| compound | system | method | remark | ¹⁷O NMR quadrupolar coupling parameter C_Q [MHz] | electric field gradient asymmetry parameter |
|---|---|---|---|---|---|
| amorphous InGaZnO4 of low density (4.75 g/cm³) | O atom (bonded to 2 In and 1 Zn at 1.90 to 2.03 Å), defect-free, quenched sample 2 | DFT (r2SCAN) | such values missed their lab check; a learned potential made the glass | 5.43 | 0.51 |